DFT results

Calculations on the reaction H2* + F* → HF* + H* on Mo/Si-terminated tetragonal MoSi2(110) with harmonic transition-state theory on rev-vdW-DF2 (remark: this method missed its lab check on barriers) yield a log10 of the forward rate constant in s⁻¹ at 200 °C, per site at unit coverages of 0.7, a log10 of the forward rate constant in s⁻¹ at 300 °C, per site at unit coverages of 2.7, a log10 of the forward rate constant in s⁻¹ at 400 °C, per site at unit coverages of 4.0 and a log10 of the reverse reaction rate per site in s⁻¹ at unit coverages and 300 °C of 11.4.
Calculations on the step c-[CH2CH2CH2CHCHCH](ad) → chd(ad) + H(ad) on the (211) facet of Rh (chd: 1,3-cyclohexadiene) with harmonic transition-state theory on optB88-vdW//rev-vdW-DF2 (remark: the same calculation in rev-vdW-DF2 missed its lab check on barriers) yield a log10 kf(200 °C) in s⁻¹ of 9.6, a log10 kf(300 °C) in s⁻¹ of 10.2, a log10 kf(400 °C) in s⁻¹ of 10.6 and a log10 of the reverse reaction rate per site in s⁻¹ at unit coverages and 300 °C of 6.7.
With harmonic transition-state theory on rev-vdW-DF2, we obtain for the reaction CF3C(O)O* → CF3CO* + O* on Ir(211) (remark: this method missed its lab check on barriers) a log10 kf(200 °C) in s⁻¹ of 0.5, a log10 kf(300 °C) in s⁻¹ of 2.6, a log10 kf(400 °C) in s⁻¹ of 4.1 and a log10 of the reverse reaction rate per site in s⁻¹ at unit coverages and 300 °C of 0.5.
Calculations on the step Al(CH3CH(CH2)CH3)* → Al* + CH3CH(CH2)CH3* on the (110) face of NiAl, Al/Ni-terminated with harmonic transition-state theory on RPBE//rev-vdW-DF2 (remark: the saddle has no imaginary mode on a rigid slab) yield a log10 kf(200 °C) in s⁻¹ of -7.5, a log10 kf(300 °C) in s⁻¹ of -4.1, a log10 kf(400 °C) in s⁻¹ of -1.7 and a log10 of the reverse reaction rate per site in s⁻¹ at unit coverages and 300 °C of 10.2.
Calculations on the elementary step CH3N(CH2)CHCHN(CH2)CH2* → CH3N(CH)CHCHN(CH2)CH2* + H* on the Ni-terminated (100) surface of δ-Ni2Si (axes b < a < c) with harmonic transition-state theory on r2SCAN+rVV10//rev-vdW-DF2 (remark: the same calculation in rev-vdW-DF2 missed its lab check on barriers) yield a log10 kf(200 °C) in s⁻¹ of 4.9, a log10 kf(300 °C) in s⁻¹ of 6.3, a log10 kf(400 °C) in s⁻¹ of 7.3 and a log10 of the reverse reaction rate per site in s⁻¹ at unit coverages and 300 °C of 8.9.
Calculations on NH2NH* → NHNH* + H* on the N-terminated ε-TaN(10-11) surface with harmonic transition-state theory on optB88-vdW//rev-vdW-DF2 (remark: the same calculation in rev-vdW-DF2 missed its lab check on barriers) yield a log10 kf(200 °C) in s⁻¹ of 8.5, a log10 kf(300 °C) in s⁻¹ of 9.3, a log10 kf(400 °C) in s⁻¹ of 9.8 and a log10 of the reverse reaction rate per site in s⁻¹ at unit coverages and 300 °C of -5.9.
Calculations on the reaction Mo((CH3)3CN)2(N(CH3)2)2* → Mo((CH3)3CN)2(N(CH3)2)* + N(CH3)2* on Si-terminated Mo3Si(110) with harmonic transition-state theory on RPBE//rev-vdW-DF2 (remark: the barrier may be far too high, as the path may not begin at the reactant's lowest pose; the reactant is unbound in this method, so this means little) yield a log10 kf(200 °C) in s⁻¹ of 6.9, a log10 kf(300 °C) in s⁻¹ of 8.0 and a log10 kf(400 °C) in s⁻¹ of 8.8.
Calculations on CH2CHCC* dissociation to CHCHCC* + H* at the (10-15) surface of ruthenium with harmonic transition-state theory on RPBE//rev-vdW-DF2 yield a log10 kf(200 °C) in s⁻¹ of 6.1, a log10 kf(300 °C) in s⁻¹ of 7.4, a log10 kf(400 °C) in s⁻¹ of 8.2 and a log10 of the reverse reaction rate per site in s⁻¹ at unit coverages and 300 °C of 7.4.
With harmonic transition-state theory on rev-vdW-DF2, we obtain for MoO2I* dissociation to MoO2* + I* at the (110) surface of molybdenum (remark: this method missed its lab check on barriers; a bond is so stretched that an adsorbate may be little more than its pieces) a log10 kf(200 °C) in s⁻¹ of 11.1, a log10 kf(300 °C) in s⁻¹ of 11.3 and a log10 kf(400 °C) in s⁻¹ of 11.4.
With harmonic transition-state theory on optB88-vdW//rev-vdW-DF2, we obtain for the formation of AlI2* and CH3CH(CH2)CH3* from Al(CH3CH(CH2)CH3)I2* on the Al-terminated γ-TiAl(110) slab (remark: the same calculation in rev-vdW-DF2 missed its lab check on barriers; only an estimate, as no saddle converged) a log10 kf(200 °C) in s⁻¹ of 9.5, a log10 kf(300 °C) in s⁻¹ of 10.0, a log10 kf(400 °C) in s⁻¹ of 10.3, a log10 of the reverse reaction rate per site in s⁻¹ at unit coverages and 300 °C of 10.7 and a log10 γ at 300 °C, γ = reaction probability per gas-surface collision of 0.0.
Calculations on the reaction Al(C2H5)2* + ScI3* → Al(C2H5)2I* + ScI2* on Al/Sc-terminated Al3Sc(111) with harmonic transition-state theory on optB88-vdW//rev-vdW-DF2 (remark: the same calculation in rev-vdW-DF2 missed its lab check on barriers; a lower path, on which other bonds change too, may exist) yield a log10 of the forward rate constant in s⁻¹ at 200 °C, per site at unit coverages of -0.6, a log10 of the forward rate constant in s⁻¹ at 300 °C, per site at unit coverages of 1.6 and a log10 of the forward rate constant in s⁻¹ at 400 °C, per site at unit coverages of 3.2.
With harmonic transition-state theory on optB88-vdW//rev-vdW-DF2, we obtain for the reaction SiF2I* → SiF2* + I* on Ni/Si-terminated NiSi(111) (remark: the same calculation in rev-vdW-DF2 missed its lab check on barriers) a log10 kf(200 °C) in s⁻¹ of 10.5, a log10 kf(300 °C) in s⁻¹ of 10.8, a log10 kf(400 °C) in s⁻¹ of 11.1 and a log10 of the reverse reaction rate per site in s⁻¹ at unit coverages and 300 °C of 6.1.
With harmonic transition-state theory on RPBE//rev-vdW-DF2, we obtain for Al(CH3CH(CH2)CH3)2(Me-amd)(ad) → Al(CH3CH(CH2)CH3)(Me-amd)(ad) + CH3CH(CH2)CH3(ad) (CoAl(110) slab, Al/Co termination) (Me-amd: N,N'-dimethylacetamidinate) (remark: the program warned about an electronic state; the saddle has no imaginary mode on a rigid slab; the reactant is unbound in this method, so this means little) a log10 kf(200 °C) in s⁻¹ of 6.2, a log10 kf(300 °C) in s⁻¹ of 7.2 and a log10 kf(400 °C) in s⁻¹ of 8.0.
Calculations on CH3CHCH(ads) → CH3CCH(ads) + H(ads) on Al-terminated Al3Ti(110) with harmonic transition-state theory on rev-vdW-DF2 (remark: this method missed its lab check on barriers) yield a log10 kf(200 °C) in s⁻¹ of 7.4, a log10 kf(300 °C) in s⁻¹ of 8.3, a log10 kf(400 °C) in s⁻¹ of 8.9 and a log10 of the reverse reaction rate per site in s⁻¹ at unit coverages and 300 °C of 7.6.
Calculations on the reaction Al(Me-amd)* → Al* + Me-amd* on Al-terminated θ-CuAl2(001) precovered with 10.9 Al per nm² (1.46 nm² cell, Me-amd: N,N'-dimethylacetamidinate) with harmonic transition-state theory on RPBE//rev-vdW-DF2 (remark: the surface itself rearranges; the saddle has no imaginary mode on a rigid slab) yield a log10 kf(200 °C) in s⁻¹ of 4.9, a log10 kf(300 °C) in s⁻¹ of 6.3 and a log10 kf(400 °C) in s⁻¹ of 7.3.
Calculations on the reaction WF* + H* → W* + HF* on W(110) with harmonic transition-state theory on r2SCAN+rVV10//rev-vdW-DF2 (remark: the same calculation in rev-vdW-DF2 missed its lab check on barriers; probably too high; only an estimate, as no saddle converged) yield a log10 of the forward rate constant in s⁻¹ at 200 °C, per site at unit coverages of -13.7, a log10 of the forward rate constant in s⁻¹ at 300 °C, per site at unit coverages of -8.6, a log10 of the forward rate constant in s⁻¹ at 400 °C, per site at unit coverages of -4.9 and a log10 of the reverse reaction rate per site in s⁻¹ at unit coverages and 300 °C of 12.4.